First-principles data

| Formula | Space group | Case | Theory | Result |
|---|---|---|---|---|
| TiPtAu | I4mm | (110) facet, 7.1 Å film | DFT-r2SCAN | ⟨d_NN⟩ 2.635 angstrom; slab thickness between the outermost nuclei 4.904 angstrom; shortest interatomic distance 2.544 angstrom |
| TiV2Ir | F-43m | (110) facet, 4.3 Å film | DFT-r2SCAN | ⟨d_NN⟩ 2.461 angstrom; slab thickness between the outermost nuclei 2.411 angstrom; shortest interatomic distance 2.409 angstrom |
| Co2Ga2Ge | P-3m1 | (10-10) facet, 6.8 Å film | DFT-r2SCAN | ⟨d_NN⟩ 2.357 angstrom; slab thickness between the outermost nuclei 5.609 angstrom; shortest interatomic distance 2.268 angstrom |
| TeAsI | P21/m | atomically thin sheet, 1 layer | HSE06+D3 | ⟨d_NN⟩ 2.802 angstrom; distance between the outermost atomic planes 3.920 angstrom; cell length a 4.035 angstrom; unit-cell edge length b 6.967 angstrom |
| AgCd2GaO4 | I-42m | (100) facet, 7.7 Å film | DFT-r2SCAN | ⟨d_NN⟩ 1.949 angstrom; slab thickness between the outermost nuclei 7.348 angstrom; shortest interatomic distance 1.793 angstrom |
| ZrTiN2 | C2/m | (010) facet, 6.2 Å film | DFT-r2SCAN | ⟨d_NN⟩ 2.047 angstrom; slab thickness between the outermost nuclei 4.691 angstrom; shortest interatomic distance 1.944 angstrom |
| CaPtAl2 | R3m | (11-20) facet, 4.3 Å film | DFT-r2SCAN | ⟨d_NN⟩ 2.571 angstrom; slab thickness between the outermost nuclei 3.155 angstrom; shortest interatomic distance 2.418 angstrom |
| HgAsP | P3m1 | (11-20) facet, 7.0 Å film | DFT-PBEsol | ⟨d_NN⟩ 2.424 angstrom; slab thickness between the outermost nuclei 5.580 angstrom; shortest interatomic distance 2.309 angstrom |
| Al5NP3As | Imm2 | (010) facet, 3.8 Å film | DFT-PBEsol | ⟨d_NN⟩ 2.176 angstrom; slab thickness between the outermost nuclei 5.360 angstrom; shortest interatomic distance 1.809 angstrom |
| BaMoF6 | R-3m | (11-20) surface, 11.2 Å film | DFT-r2SCAN | ⟨d_NN⟩ 2.054 angstrom; slab thickness between the outermost nuclei 10.14 angstrom; shortest interatomic distance 1.913 angstrom |
| In5AlAs6 | P31m | (10-10) surface, 12.7 Å film | DFT-HSE06 | ⟨d_NN⟩ 2.559 angstrom; slab thickness between the outermost nuclei 11.24 angstrom; shortest interatomic distance 2.460 angstrom |
| In4AlPSb4 | Imm2 | (100) facet, 8.9 Å film | DFT-HSE06 | ⟨d_NN⟩ 2.647 angstrom; slab thickness between the outermost nuclei 7.611 angstrom; shortest interatomic distance 2.346 angstrom |
| Hf6PtP2 | P-62m | (10-10) facet, 12.7 Å film | DFT-r2SCAN | ⟨d_NN⟩ 2.680 angstrom; slab thickness between the outermost nuclei 11.09 angstrom; shortest interatomic distance 2.598 angstrom |
| La3CrAl3Ge2 | P-62m | (10-10) facet, 18.6 Å film | DFT-r2SCAN | ⟨d_NN⟩ 2.847 angstrom; slab thickness between the outermost nuclei 17.73 angstrom; shortest interatomic distance 2.686 angstrom |
| HfZrSnSe6 | R3 | atomically thin sheet, 1 layer | HSE06+D3 | ⟨d_NN⟩ 2.679 angstrom; distance between the outermost atomic planes 3.138 angstrom; cell length a 6.561 angstrom |
| RuCoNi2 | P-6m2 | (11-20) facet, 3.8 Å film | DFT-PBEsol | ⟨d_NN⟩ 2.331 angstrom; slab thickness between the outermost nuclei 2.409 angstrom; shortest interatomic distance 2.195 angstrom |
| Fe2CoPt3 | - | film with its surfaces parallel to the (010) planes, about 11 Å thick ({110} on the underlying tetragonal axes), with Ru for the outermost Fe | DFT-PBEsol | ⟨d_NN⟩ 2.583 angstrom; distance between the outermost atomic planes 9.416 angstrom; d_NN between a substituted site and the rest of the film 2.560 angstrom |
| Ag2Cu | Fmmm | (110) facet, 7.6 Å film | DFT-PBEsol | ⟨d_NN⟩ 2.636 angstrom; slab thickness between the outermost nuclei 7.071 angstrom; shortest interatomic distance 2.382 angstrom |
| ScAgTe2 | R3m | (11-20) facet, 4.2 Å film | DFT-HSE06 | ⟨d_NN⟩ 2.786 angstrom; slab thickness between the outermost nuclei 2.711 angstrom; shortest interatomic distance 2.764 angstrom |
| NbVMo2B4 | Amm2 | (010) surface, 6.3 Å film | DFT-r2SCAN | ⟨d_NN⟩ 2.006 angstrom; slab thickness between the outermost nuclei 4.746 angstrom; shortest interatomic distance 1.722 angstrom |
| Ag3Te | P63/mmc | (0001) surface, 7.1 Å film | DFT-r2SCAN | ⟨d_NN⟩ 2.863 angstrom; slab thickness between the outermost nuclei 5.028 angstrom; shortest interatomic distance 2.805 angstrom |
| IrAg2CuAl4 | P3m1 | (11-20) facet, 10.5 Å film | DFT-r2SCAN | ⟨d_NN⟩ 2.515 angstrom; slab thickness between the outermost nuclei 8.962 angstrom; shortest interatomic distance 2.353 angstrom |
| Nb2Rh5Pt5 | C2/m | (100) facet, 15.6 Å film | DFT-r2SCAN | ⟨d_NN⟩ 2.683 angstrom; slab thickness between the outermost nuclei 15.37 angstrom; shortest interatomic distance 2.603 angstrom |
| Ag2CrBr6 | R-3 | atomically thin sheet, 1 layer | r2SCAN+rVV10 | ⟨d_NN⟩ 2.575 angstrom; distance between the outermost atomic planes 3.001 angstrom; cell length a 6.712 angstrom |
| Ta4WC5 | I4/mmm | (110) facet, 8.8 Å film | DFT-r2SCAN | ⟨d_NN⟩ 2.133 angstrom; slab thickness between the outermost nuclei 7.088 angstrom; shortest interatomic distance 2.056 angstrom |
| Ir3Co4 | R3m | (11-20) surface, 3.9 Å film | DFT-PBEsol | ⟨d_NN⟩ 2.377 angstrom; slab thickness between the outermost nuclei 2.502 angstrom; shortest interatomic distance 2.206 angstrom |
| In3N2P | Imm2 | (100) facet, 5.6 Å film | DFT-r2SCAN | ⟨d_NN⟩ 2.173 angstrom; slab thickness between the outermost nuclei 4.631 angstrom; shortest interatomic distance 2.066 angstrom |
| Mg4ScZn5 | P4/mmm | (110) facet, 4.6 Å film | DFT-r2SCAN | ⟨d_NN⟩ 2.767 angstrom; shortest interatomic distance 2.726 angstrom |
| PuSi | Pnma | (001) facet, 8.4 Å film | DFT-PBEsol | ⟨d_NN⟩ 2.659 angstrom; slab thickness between the outermost nuclei 6.938 angstrom; shortest interatomic distance 2.390 angstrom |
| MgZr2 | - | film with its surfaces parallel to the (10-11) planes, about 14 Å thick, with Cd for the outermost Mg | DFT-PBEsol | ⟨d_NN⟩ 3.030 angstrom; distance between the outermost atomic planes 11.38 angstrom; d_NN between a substituted site and the rest of the film 3.108 angstrom |
| Rh4Pt5Zn | P4/mmm | (110) facet, 7.7 Å film | DFT-r2SCAN | ⟨d_NN⟩ 2.662 angstrom; slab thickness between the outermost nuclei 6.175 angstrom; shortest interatomic distance 2.592 angstrom |
| AgMnSe2 | P-3m1 | (10-10) surface, 13.0 Å film | DFT-r2SCAN | ⟨d_NN⟩ 2.607 angstrom; slab thickness between the outermost nuclei 12.36 angstrom; shortest interatomic distance 2.553 angstrom |